Relaxed structures from a DFT study of interstitial Ge near the interface of HfO2/SiO2 on Si0.75Ge0.25(001) strained to Si

They can include metastable forms and reference structures, such as a clean host or a free molecule. Learned potentials proposed many of the starting structures, and made any amorphous part.

A periodic cell (Ge23H4Hf33O130Si100, charge -1, net moment 1 μB), relaxed in r2SCAN:
290
Lattice="10.8885 0 0 0 10.8885 0 1.0626 -0.3853 38.1647" pbc="T T T"
Si 1.598 1.844 0.244
O 8.339 8.167 0.151
Si 9.512 9.289 0.225
Si 4.125 9.457 0.319
Si 7.21 7.005 0.447
Si 2.075 7.096 0.373
Si 9.154 3.648 0.529
Si 7.505 1.889 0.573
Ge 5.31 4.963 1.002
Ge 2.89 0.196 1.518
Si 0.308 8.2 1.539
Si 8.569 0.119 1.643
Ge 5.647 8.284 1.695
Ge 0.126 2.842 1.756
Ge 8.374 5.471 1.814
Si 5.83 2.814 1.927
Si 3.102 5.64 1.878
Si 4.319 1.442 3.04
Si 9.885 6.869 3.028
Si 1.586 9.642 2.982
Ge 7.081 9.712 3.023
Ge 1.584 4.268 3.085
Si 9.838 1.371 3.188
Si 7.109 4.15 3.345
Si 4.364 7.005 3.259
Si 5.675 0.124 4.442
Ge 2.97 2.813 4.443
Ge 8.458 8.24 4.395
Si 0.321 0.043 4.492
Si 0.258 5.589 4.514
Si 2.961 8.392 4.478
Si 8.52 2.778 4.564
Si 5.715 5.582 4.565
Si 7.053 1.454 5.812
Si 4.325 4.202 5.831
Si 1.633 6.958 5.804
Si 9.806 9.604 5.81
Si 1.635 1.438 5.874
Si 9.843 4.185 5.909
Si 7.099 6.92 5.89
Si 4.356 9.676 5.881
Si 3.019 0.149 7.25
Ge 8.418 0.074 7.184
Ge 5.674 2.805 7.186
Ge 2.97 5.573 7.204
Si 8.46 5.559 7.234
Ge 0.231 8.23 7.216
Si 5.718 8.274 7.231
Si 0.298 2.805 7.253
Si 9.793 1.441 8.581
Si 4.355 1.472 8.647
Si 1.626 4.191 8.611
Ge 7.048 4.203 8.595
Si 4.377 6.894 8.6
Ge 1.622 9.644 8.596
Si 7.071 9.614 8.616
Si 9.779 6.882 8.651
Si 5.744 0.105 9.971
Si 11.085 0.071 9.961
Ge 8.404 2.767 9.99
Si 3.017 2.882 9.964
Si 5.679 5.542 9.998
Si 11.149 5.521 9.986
Ge 3.011 8.241 10
Si 8.415 8.258 9.992
Si 1.607 1.47 11.169
Si 9.752 4.182 11.316
Si 7.037 6.902 11.331
Si 4.426 9.631 11.321
Si 7.049 1.408 11.441
Si 4.366 4.187 11.421
Si 1.607 6.87 11.371
Si 9.744 9.613 11.404
Ge 3.007 0.171 12.537
Ge 11.098 2.722 12.574
Ge 8.383 5.536 12.721
Si 3.015 5.595 12.746
Si 11.137 8.236 12.721
Si 8.376 0.037 12.837
Si 5.707 2.787 12.806
Ge 5.723 8.255 12.782
Ge 1.599 4.128 13.923
Si 1.693 9.653 13.898
Si 4.33 1.384 14.117
Si 9.812 1.377 14.092
Si 9.783 6.9 14.119
Si 7.034 4.162 14.186
Si 4.276 6.97 14.214
Ge 7.068 9.583 14.388
Si 0.579 0.218 15.317
Si 2.667 2.54 15.254
Si 8.75 3.023 15.342
Si 10.953 5.259 15.275
Si 3.293 8.815 15.377
Si 5.084 10.467 15.443
Si 5.872 5.803 15.464
Si 8.273 7.88 15.647
O 1.6 1.412 15.785
O 9.856 4.144 15.855
O 7.083 6.8 15.932
H 0.833 5.867 16.383
O 3.086 3.338 16.608
O 8.179 2.234 16.663
O 11.201 10.266 16.714
O 2.482 8.654 16.837
H 5.322 0.009 16.852
O 5.139 5.417 16.876
O 8.915 8.117 17.149
Si 1.282 9.372 17.679
Si 2.593 3.403 18.141
O 6.451 3.532 18.09
Si 7.852 2.719 18.166
O 10.034 5.924 18.177
O 1.062 3.982 18.252
Si 5.308 4.66 18.279
Si 9.794 7.516 18.374
O 11.227 8.268 18.403
O 9.21 3.479 18.676
O 2.69 1.927 18.771
O 3.818 4.255 18.815
Si 10.493 4.498 18.814
O 1.976 10.276 18.831
O 7.466 1.474 19.102
O 5.948 5.586 19.45
Si 2.065 0.763 19.678
O 8.995 7.736 19.8
O 11.444 1.268 20.037
O 6.659 10.043 20.119
Si 7.526 0.517 20.388
O 10.714 4.735 20.39
O 9.121 0.224 20.59
O 2.92 0.553 21.028
Si 6.363 5.165 20.959
Si 10.381 1.008 21.199
O 7.803 4.5 21.236
Si 9.163 7.967 21.395
Hf 5.972 8.768 21.441
O 5.253 4.129 21.572
O 6.354 6.63 21.676
O 7.058 1.181 21.778
O 3.217 5.722 21.811
O 10.324 8.932 21.774
O 10.011 2.388 22.047
Hf 9.689 4.437 21.98
O 4.123 8.19 22.035
O 9.286 6.552 22.238
O 7.817 8.545 22.212
O 2.814 3.109 22.307
Si 3.857 4.328 22.33
O 1.518 7.663 22.298
O 11.045 0.256 22.476
Si 2.981 7.149 22.518
O 5.375 10.23 22.709
Hf 3.112 0.997 22.939
O 11.263 4.792 23.294
Hf 0.669 9.2 23.285
O 2.561 9.914 23.427
Hf 7.545 6.6 23.491
Hf 6.558 0.807 23.662
O 4.877 1.914 23.702
O 1.559 1.784 23.887
O 3.812 4.555 23.991
O 6.434 4.967 23.961
Hf 10.404 1.502 24.096
O 8.38 1.94 24.14
O 8.827 4.828 24.099
O 3.313 7.164 24.194
O 5.845 7.572 24.205
Hf 1.815 3.796 24.313
Hf 4.408 9.154 24.266
O 11.436 7.788 24.814
Hf 10.398 5.995 24.884
O 8.706 7.416 24.934
O 10.607 10.56 24.867
O 6.191 10.102 25.022
Hf 7.465 3.562 25.147
Hf 5.002 5.879 25.132
O 3.68 0.29 25.19
O 10.956 3.046 25.389
O 1.349 5.44 25.619
O 6.543 1.629 25.669
Hf 4.496 2.155 25.822
O 2.676 2.974 26.041
O 5.552 3.966 26.07
Hf 2.128 7.273 26.167
O 3.683 8.733 26.176
O 6.672 6.225 26.458
O 3.732 5.98 26.665
O 8.577 9.721 26.654
O 9.753 5.948 26.757
Hf 8.267 7.541 26.926
Hf 10.491 10.382 26.925
Hf 6.784 10.583 26.882
O 1.421 0.735 26.983
O 7.963 3.716 27.035
O 1.243 9.076 27.018
O 9.885 1.414 27.146
Hf 2.982 10.427 27.055
Hf 0.892 2.675 27.278
O 4.662 0.845 27.466
O 6.486 8.752 27.695
Hf 6.471 4.874 28.025
O 1.919 6.868 28.225
O 9.93 7.886 28.179
O 7.238 1.086 28.296
O 10.344 3.868 28.333
O 2.18 3.755 28.449
Hf 8.839 2.45 28.503
O 4.845 3.654 28.586
Hf 3.346 5.425 28.659
O 7.971 6.142 28.697
Hf 9.905 5.799 28.902
O 5.195 6.346 29.005
O 2.706 9.688 29.034
O 10.56 10.282 29
Hf 11.664 8.454 29.131
Hf 5.539 1.833 29.242
O 0.826 1.813 29.468
O 7.258 3.432 29.508
Hf 5.783 8.272 29.538
O 5.387 10.418 29.747
O 3.665 1.451 29.977
Hf 2.271 2.9 30.302
O 11.035 6.853 30.259
O 9.198 1.815 30.406
O 2.841 5.049 30.535
O 7.398 8.219 30.537
Hf 10.81 0.422 30.725
Hf 3.615 10.313 30.654
O 9.49 4.6 30.862
O 4.412 8.42 31.029
O 11.665 9.28 31.038
O 5.814 2.349 31.25
Hf 7.867 3.16 31.516
O 1.837 0.752 31.687
O 0.992 3.592 31.797
O 3.426 3.254 32.129
Si 10.52 4.425 32.086
Si 7.694 8.353 32.121
O 7.034 4.846 32.206
Hf 11.138 7.78 32.309
O 2.375 7.085 32.394
O 9.147 7.771 32.394
O 9.82 0.07 32.459
Si 4.736 2.4 32.457
Hf 2.467 5.069 32.629
O 7.429 9.876 32.572
O 4.143 0.914 32.813
O 7.724 1.643 32.766
O 11.202 5.715 32.772
O 3.07 9.679 32.797
O 6.461 7.511 32.874
Si 8.355 0.213 33.13
Si 2.601 0.31 33.07
O 4.714 5.84 33.109
Hf 4.031 7.845 33.085
O 9.67 3.523 33.174
Si 6.368 5.863 33.238
O 5.41 3.082 33.743
O 11.267 8.644 34.087
O 1.764 0.594 34.386
O 2.437 5.134 34.605
O 7.235 5.81 34.623
O 8.201 0.099 34.765
Si 9.902 3.396 34.838
O 3.448 7.537 34.963
O 11.407 2.762 35.132
O 3.363 2.321 35.192
Si 4.958 2.682 35.24
O 8.662 2.554 35.405
O 9.671 4.897 35.366
O 9.325 7.454 35.357
Si 1.831 1.806 35.48
Si 10.824 8.102 35.541
Si 8.537 6.059 35.593
Si 2.489 6.386 35.638
O 6.085 1.582 35.678
Si 7.71 1.28 35.764
O 11.881 6.937 35.937
O 5.06 3.985 36.177
O 10.866 9.189 36.775
O 1.813 1.22 36.986
O 2.952 5.856 37.125
O 7.964 6.041 37.095
H 5.828 9.602 37.249
O 8.003 0.907 37.294
H 10.678 3.683 37.351
Si 4.83 3.796 37.777
O 3.803 2.564 37.955
O 4.087 7.943 38.023

A periodic cell (Ge23H4Hf33O130Si100, charge -2), relaxed in r2SCAN:
290
Lattice="10.8885 0 0 0 10.8885 0 1.0626 -0.3853 38.1647" pbc="T T T"
O 8.37 8.098 0.148
Si 1.634 1.781 0.24
Si 9.514 9.247 0.234
Si 4.164 9.405 0.33
Si 2.065 7.097 0.36
Si 9.178 3.596 0.541
Si 7.229 6.944 0.456
Si 7.539 1.849 0.588
Ge 5.488 4.781 0.929
Ge 2.912 0.13 1.525
Si 0.326 8.188 1.542
Si 8.583 0.06 1.632
Ge 0.163 2.788 1.749
Si 3.118 5.525 1.715
Ge 5.669 8.207 1.7
Ge 8.406 5.42 1.819
Si 5.913 2.732 1.986
Si 4.346 1.385 3.043
Ge 1.621 4.231 3.048
Si 9.926 6.823 3.026
Si 1.617 9.591 2.991
Ge 7.1 9.65 3.015
Si 9.867 1.312 3.174
Si 4.372 6.858 3.175
Si 7.17 4.092 3.369
Si 5.703 0.06 4.441
Ge 2.997 2.778 4.426
Ge 8.49 8.192 4.388
Si 3.002 8.298 4.429
Si 0.352 -0.007 4.49
Si 0.307 5.537 4.503
Si 5.747 5.512 4.541
Si 8.573 2.724 4.574
Si 7.088 1.399 5.804
Si 4.36 4.148 5.823
Si 1.675 6.903 5.794
Si 9.836 9.553 5.806
Si 1.669 1.395 5.861
Si 9.894 4.133 5.906
Si 7.123 6.864 5.87
Si 4.38 9.594 5.853
Ge 8.45 0.022 7.184
Si 3.054 0.083 7.227
Ge 5.707 2.75 7.179
Ge 3.007 5.521 7.199
Si 8.49 5.505 7.219
Ge 0.267 8.176 7.205
Si 5.75 8.223 7.225
Si 0.343 2.761 7.258
Si 4.384 1.414 8.636
Si 9.825 1.396 8.578
Si 1.665 4.146 8.616
Ge 7.078 4.152 8.587
Si 4.408 6.848 8.601
Si 9.807 6.832 8.641
Ge 1.65 9.596 8.585
Si 7.101 9.563 8.614
Si 11.118 0.024 9.958
Si 5.773 0.056 9.969
Ge 8.433 2.724 9.988
Si 3.052 2.832 9.962
Si 0.292 5.475 9.985
Si 5.713 5.492 9.997
Ge 3.039 8.201 9.996
Si 8.447 8.21 9.989
Si 1.637 1.425 11.169
Si 9.78 4.139 11.316
Si 7.067 6.856 11.33
Si 4.451 9.589 11.321
Si 7.075 1.367 11.438
Si 4.398 4.14 11.419
Si 1.636 6.83 11.368
Si 9.774 9.567 11.402
Ge 3.036 0.129 12.543
Ge 11.126 2.679 12.572
Ge 8.411 5.492 12.723
Si 3.045 5.555 12.742
Si 11.166 8.196 12.723
Si 8.405 -0.006 12.833
Si 5.736 2.747 12.808
Ge 5.747 8.212 12.778
Ge 1.622 4.092 13.919
Si 1.718 9.614 13.904
Si 9.834 1.34 14.093
Si 4.354 1.352 14.124
Si 9.808 6.862 14.121
Si 7.056 4.125 14.192
Si 4.297 6.938 14.216
Ge 7.091 9.543 14.38
Si 0.601 0.184 15.317
Si 2.687 2.509 15.255
Si 8.773 2.987 15.345
Si 10.977 5.221 15.273
Si 3.317 8.783 15.387
Si 5.11 10.431 15.44
Si 5.891 5.773 15.464
Si 8.296 7.845 15.643
O 1.624 1.378 15.783
O 9.883 4.105 15.858
O 7.109 6.762 15.935
H 0.859 5.825 16.382
O 3.09 3.312 16.613
O 8.203 2.203 16.671
O 11.223 10.242 16.721
H 5.359 -0.035 16.85
O 5.145 5.403 16.875
O 2.51 8.64 16.854
O 8.935 8.097 17.145
Si 1.303 9.354 17.692
Si 2.601 3.38 18.147
O 6.47 3.527 18.071
Si 7.863 2.704 18.167
O 10.046 5.906 18.176
O 1.073 3.966 18.268
Si 5.319 4.644 18.278
Si 9.809 7.498 18.375
O 11.246 8.244 18.406
O 9.22 3.463 18.682
O 2.694 1.906 18.779
O 3.831 4.23 18.814
Si 10.502 4.483 18.825
O 1.98 10.26 18.852
O 7.456 1.472 19.109
O 5.951 5.568 19.451
Si 2.068 0.75 19.7
O 9.006 7.726 19.796
O 11.445 1.259 20.049
O 6.651 10.041 20.122
Si 7.521 0.513 20.395
O 10.711 4.73 20.4
O 9.119 0.226 20.584
Si 6.355 5.164 20.969
O 2.918 0.555 21.052
Si 10.373 1.01 21.207
O 7.794 4.499 21.246
Si 9.162 7.967 21.393
Hf 5.958 8.774 21.452
O 5.24 4.135 21.583
O 6.344 6.633 21.675
O 7.061 1.177 21.785
O 3.205 5.727 21.824
O 10.321 8.936 21.769
O 10 2.393 22.047
Hf 9.682 4.44 21.993
O 4.103 8.197 22.01
O 9.28 6.555 22.239
O 7.814 8.544 22.205
O 2.803 3.117 22.32
Si 3.845 4.335 22.347
O 1.504 7.668 22.306
O 11.021 0.259 22.49
Si 2.97 7.16 22.52
O 5.376 10.231 22.716
Hf 3.106 1.014 22.971
O 11.249 4.798 23.304
Hf 0.655 9.209 23.291
O 2.547 9.92 23.432
Hf 7.535 6.614 23.493
Hf 6.556 0.817 23.675
O 4.888 1.933 23.699
O 1.533 1.796 23.897
O 3.801 4.562 24.007
O 6.417 4.987 23.968
Hf 10.386 1.512 24.11
O 8.366 1.962 24.143
O 8.811 4.843 24.105
O 3.305 7.182 24.194
O 5.833 7.594 24.193
Hf 1.801 3.803 24.332
Hf 4.391 9.176 24.279
O 11.418 7.801 24.819
Hf 10.382 6.007 24.894
O 8.689 7.436 24.936
O 10.588 10.571 24.879
O 6.16 10.122 25.042
Hf 4.987 5.904 25.138
O 3.656 0.318 25.181
Hf 7.442 3.578 25.154
O 10.934 3.063 25.4
O 1.332 5.458 25.628
O 6.529 1.651 25.678
Hf 4.471 2.181 25.818
O 2.647 2.995 26.067
O 5.533 3.996 26.083
Hf 2.106 7.295 26.179
O 3.661 8.752 26.183
O 6.648 6.258 26.46
O 3.713 6.006 26.669
O 8.542 9.752 26.662
O 9.735 5.975 26.764
Hf 8.242 7.576 26.93
Hf 10.457 10.402 26.939
Hf 6.736 10.614 26.904
O 1.391 0.758 26.994
O 7.942 3.746 27.04
O 1.217 9.1 27.023
Hf 2.96 10.457 27.053
O 9.856 1.438 27.156
Hf 0.866 2.697 27.294
O 4.654 0.863 27.468
O 6.465 8.771 27.707
Hf 6.445 4.902 28.028
O 1.896 6.894 28.231
O 9.907 7.923 28.175
O 7.215 1.116 28.314
O 10.317 3.896 28.342
Hf 8.812 2.477 28.51
O 2.149 3.785 28.463
O 4.813 3.699 28.605
Hf 3.327 5.447 28.665
O 7.948 6.174 28.697
Hf 9.88 5.829 28.904
O 5.173 6.376 29.009
O 2.677 9.718 29.036
O 10.532 10.313 29.014
Hf 11.642 8.486 29.136
Hf 5.511 1.867 29.252
O 11.688 1.842 29.477
O 7.227 3.463 29.512
Hf 5.751 8.301 29.544
O 5.362 10.452 29.758
O 3.636 1.481 29.972
Hf 2.246 2.93 30.314
O 11.005 6.889 30.259
O 9.171 1.851 30.415
O 2.816 5.083 30.538
O 7.362 8.252 30.547
Hf 10.782 0.456 30.74
Hf 3.585 10.348 30.655
O 9.456 4.635 30.868
O 4.372 8.45 31.027
O 11.638 9.317 31.045
O 5.772 2.409 31.271
Hf 7.832 3.199 31.521
O 1.817 0.794 31.693
O 0.959 3.629 31.795
O 3.393 3.292 32.143
Si 10.486 4.458 32.091
Si 7.66 8.387 32.13
O 6.999 4.888 32.203
Hf 11.103 7.818 32.314
O 2.334 7.129 32.395
O 9.112 7.796 32.388
O 9.783 0.118 32.47
Si 4.712 2.461 32.499
Hf 2.43 5.107 32.627
O 7.403 9.91 32.581
O 4.125 0.967 32.837
O 7.681 1.681 32.766
O 11.166 5.751 32.771
O 3.055 9.728 32.794
O 6.429 7.548 32.886
Si 8.316 0.256 33.143
Si 2.586 0.359 33.078
O 4.677 5.883 33.103
Hf 3.992 7.883 33.088
O 9.644 3.549 33.179
Si 6.33 5.897 33.241
O 5.362 3.159 33.791
O 11.19 8.715 34.076
O 1.738 0.627 34.39
O 2.403 5.166 34.592
O 7.192 5.828 34.625
O 8.144 0.151 34.774
Si 9.881 3.426 34.848
O 3.385 7.582 34.953
O 11.38 2.786 35.146
O 3.325 2.366 35.2
Si 4.912 2.771 35.306
O 9.253 7.498 35.34
O 8.642 2.59 35.419
O 9.648 4.935 35.351
Si 1.809 1.83 35.496
Si 10.754 8.14 35.522
Si 8.501 6.083 35.587
Si 2.419 6.427 35.618
O 6.059 1.671 35.71
Si 7.673 1.332 35.789
O 11.792 6.948 35.849
O 4.943 4.058 36.262
O 10.836 9.191 36.782
O 1.807 1.215 36.99
O 2.829 5.924 37.108
O 7.945 6.039 37.09
O 7.986 0.925 37.305
H 5.881 9.57 37.276
H 10.681 3.645 37.359
Si 4.775 3.795 37.888
O 3.913 2.402 37.957
O 4.127 7.905 38.002

A periodic cell (Ge23H4Hf33O130Si100, charge -2), relaxed in r2SCAN:
290
Lattice="10.8885 0 0 0 10.8885 0 1.0626 -0.3853 38.1647" pbc="T T T"
O 8.393 8.056 0.14
Si 9.511 9.229 0.233
Si 1.676 1.783 0.256
Ge 6.078 4.242 0.281
Si 4.161 9.37 0.315
Si 7.236 6.913 0.424
Si 2.005 7.115 0.351
Si 7.527 1.833 0.587
Si 9.171 3.548 0.558
Ge 2.922 0.096 1.516
Si 8.575 0.026 1.601
Si 3.042 5.504 1.624
Si 0.304 8.19 1.557
Ge 0.173 2.749 1.745
Ge 5.675 8.158 1.663
Ge 8.426 5.404 1.801
Si 5.905 2.679 2.01
Si 4.337 1.344 3.039
Ge 1.612 4.2 3.031
Si 9.933 6.8 3.036
Si 1.634 9.553 2.986
Ge 7.104 9.608 2.989
Si 9.867 1.267 3.148
Si 4.406 6.743 3.075
Si 7.164 4.075 3.324
Si 5.703 0.013 4.421
Ge 2.993 2.749 4.412
Si 3.023 8.182 4.361
Ge 8.488 8.161 4.383
Si 0.352 -0.041 4.478
Si 8.573 2.691 4.537
Si 0.305 5.5 4.5
Si 5.747 5.471 4.524
Si 1.666 1.363 5.846
Si 7.092 1.361 5.773
Si 4.363 4.106 5.811
Si 1.685 6.851 5.781
Si 4.387 9.511 5.805
Si 9.839 9.52 5.794
Si 9.895 4.083 5.89
Si 7.124 6.826 5.855
Si 3.06 0.023 7.182
Ge 8.454 -0.005 7.167
Ge 5.713 2.708 7.16
Ge 3.019 5.478 7.196
Si 8.497 5.462 7.202
Ge 0.277 8.138 7.183
Si 5.756 8.176 7.216
Si 0.34 2.723 7.252
Si 4.386 1.363 8.601
Si 9.824 1.363 8.571
Si 1.667 4.105 8.606
Ge 7.081 4.115 8.572
Si 4.414 6.808 8.594
Si 9.814 6.795 8.62
Si 7.105 9.53 8.596
Ge 1.654 9.561 8.566
Si 11.124 -0.01 9.946
Si 3.062 2.785 9.942
Si 5.775 0.024 9.955
Ge 8.436 2.692 9.981
Si 0.292 5.442 9.974
Si 5.719 5.455 9.988
Ge 3.042 8.168 9.983
Si 8.453 8.174 9.972
Si 1.644 1.389 11.159
Si 9.783 4.107 11.309
Si 7.074 6.821 11.319
Si 4.453 9.558 11.31
Si 7.078 1.335 11.427
Si 4.404 4.099 11.408
Si 1.639 6.798 11.357
Si 9.779 9.532 11.388
Ge 3.042 0.097 12.54
Ge 11.13 2.646 12.563
Si 3.051 5.518 12.731
Ge 8.417 5.463 12.722
Si 11.172 8.163 12.717
Si 8.41 -0.036 12.822
Si 5.741 2.715 12.807
Ge 5.754 8.181 12.766
Ge 1.627 4.061 13.91
Si 1.718 9.586 13.902
Si 4.358 1.321 14.122
Si 9.835 1.313 14.088
Si 9.814 6.834 14.118
Si 7.059 4.097 14.191
Si 4.3 6.91 14.205
Ge 7.095 9.514 14.37
Si 0.603 0.161 15.313
Si 2.692 2.485 15.255
Si 8.779 2.961 15.346
Si 10.985 5.193 15.269
Si 3.318 8.758 15.386
Si 5.116 10.401 15.438
Si 5.894 5.751 15.461
Si 8.3 7.822 15.639
O 1.627 1.354 15.78
O 9.892 4.078 15.856
O 7.114 6.737 15.934
H 0.868 5.796 16.379
O 3.089 3.292 16.612
O 8.214 2.184 16.679
O 11.228 10.223 16.72
H 5.366 -0.068 16.849
O 5.14 5.396 16.873
O 2.518 8.627 16.86
O 8.938 8.083 17.141
Si 1.309 9.341 17.695
Si 2.605 3.369 18.147
O 6.485 3.534 18.059
Si 7.871 2.702 18.168
O 10.048 5.899 18.177
O 1.079 3.96 18.274
Si 5.324 4.64 18.276
Si 9.812 7.491 18.375
O 11.251 8.232 18.408
O 9.228 3.457 18.687
O 2.691 1.895 18.782
O 3.839 4.214 18.812
Si 10.508 4.478 18.828
O 1.978 10.251 18.858
O 7.449 1.481 19.12
O 5.951 5.565 19.451
Si 2.061 0.743 19.703
O 9.011 7.728 19.797
O 11.439 1.254 20.052
O 6.643 10.055 20.136
Si 7.513 0.527 20.408
O 10.714 4.732 20.403
O 9.109 0.238 20.604
Si 6.354 5.175 20.972
O 2.909 0.557 21.06
Si 10.37 1.02 21.217
O 7.794 4.513 21.253
Si 9.165 7.979 21.393
Hf 5.956 8.788 21.468
O 5.239 4.149 21.591
O 6.343 6.647 21.672
O 7.048 1.195 21.795
O 3.204 5.744 21.826
O 10.323 8.95 21.769
Hf 9.684 4.453 21.997
O 4.099 8.214 22.008
O 10.001 2.405 22.054
O 9.284 6.568 22.243
O 7.818 8.556 22.207
O 2.804 3.131 22.325
O 1.502 7.683 22.314
Si 3.843 4.352 22.351
O 11.02 0.273 22.502
Si 2.969 7.177 22.524
O 5.365 10.253 22.728
Hf 3.103 1.027 22.973
O 11.249 4.813 23.31
Hf 0.653 9.224 23.298
O 2.545 9.935 23.445
Hf 7.538 6.63 23.494
Hf 6.546 0.838 23.686
O 4.875 1.951 23.717
O 1.536 1.812 23.903
O 3.796 4.585 24.01
O 6.419 5.005 23.97
Hf 10.387 1.528 24.122
O 8.812 4.859 24.11
O 8.364 1.976 24.151
O 3.307 7.202 24.198
O 5.834 7.614 24.189
Hf 1.799 3.821 24.34
Hf 4.39 9.193 24.289
O 11.416 7.818 24.826
Hf 10.38 6.024 24.902
O 8.686 7.451 24.942
O 10.585 10.588 24.89
Hf 4.988 5.922 25.14
O 6.16 10.143 25.05
O 3.654 0.337 25.194
Hf 7.444 3.597 25.161
O 10.937 3.077 25.41
O 1.332 5.475 25.632
O 6.53 1.67 25.688
Hf 4.477 2.197 25.843
O 2.653 3.009 26.068
O 5.533 4.011 26.08
Hf 2.107 7.313 26.184
O 3.66 8.773 26.191
O 6.646 6.276 26.465
O 3.712 6.024 26.667
O 8.539 9.77 26.671
O 9.736 5.995 26.77
Hf 6.742 -0.251 26.915
Hf 8.241 7.592 26.939
O 1.39 0.775 27
O 7.941 3.765 27.045
O 1.219 9.12 27.028
Hf 10.455 10.418 26.954
Hf 2.955 10.474 27.066
O 9.853 1.454 27.165
Hf 0.867 2.713 27.311
O 4.649 0.881 27.48
O 6.447 8.8 27.709
Hf 6.447 4.921 28.037
O 1.9 6.914 28.232
O 9.909 7.948 28.176
O 7.209 1.136 28.327
O 10.317 3.917 28.349
Hf 8.812 2.495 28.523
O 2.156 3.798 28.467
O 4.822 3.703 28.597
Hf 3.327 5.463 28.665
O 7.951 6.193 28.699
Hf 9.884 5.85 28.916
O 5.171 6.392 29.008
O 2.683 9.741 29.039
O 10.533 10.336 29.025
Hf 11.646 8.51 29.144
Hf 5.515 1.886 29.294
O 11.692 1.864 29.486
O 7.229 3.482 29.521
Hf 5.728 8.327 29.548
O 5.357 10.488 29.78
O 3.634 1.508 29.983
Hf 2.247 2.956 30.333
O 11.01 6.917 30.259
O 9.177 1.879 30.421
O 2.817 5.106 30.533
O 7.346 8.269 30.532
Hf 3.572 10.378 30.671
Hf 10.786 0.482 30.759
O 9.462 4.666 30.876
O 4.353 8.477 31.025
O 11.655 9.35 31.049
O 5.764 2.461 31.303
Hf 7.837 3.237 31.533
O 1.826 0.833 31.709
O 0.958 3.665 31.803
Si 10.487 4.493 32.107
Si 7.652 8.422 32.114
O 3.395 3.333 32.157
O 6.982 4.933 32.162
Hf 11.1 7.856 32.324
O 2.327 7.173 32.402
O 9.108 7.838 32.363
O 9.772 0.151 32.476
O 7.394 9.95 32.543
Si 4.72 2.523 32.553
Hf 2.434 5.148 32.629
O 7.679 1.719 32.766
O 11.164 5.792 32.777
O 3.073 9.779 32.806
O 4.137 1.024 32.875
O 6.422 7.586 32.876
Si 8.298 0.286 33.146
Si 2.603 0.412 33.102
O 4.664 5.924 33.077
Hf 3.985 7.923 33.103
O 9.644 3.591 33.197
Si 6.316 5.931 33.213
O 5.351 3.245 33.844
O 11.179 8.779 34.066
O 1.747 0.677 34.406
O 2.415 5.179 34.584
O 7.185 5.841 34.585
O 8.086 0.16 34.764
Si 9.886 3.447 34.872
O 3.381 7.596 34.959
O 3.337 2.417 35.224
O 11.4 2.835 35.162
O 9.247 7.521 35.284
O 8.683 2.555 35.415
Si 4.913 2.858 35.379
O 9.613 4.948 35.385
Si 1.828 1.878 35.521
Si 10.742 8.166 35.499
Si 8.479 6.121 35.558
Si 2.403 6.439 35.61
O 6.067 1.739 35.734
Si 7.667 1.341 35.814
O 11.769 6.955 35.772
O 4.886 4.113 36.375
O 10.837 9.181 36.782
O 1.843 1.241 37.004
O 7.868 6.164 37.036
O 2.751 5.946 37.109
O 8.009 0.849 37.301
H 5.878 9.533 37.261
H 10.659 3.586 37.369
O 3.969 2.394 38.031
Si 4.922 3.751 38.028
O 4.094 7.899 37.992
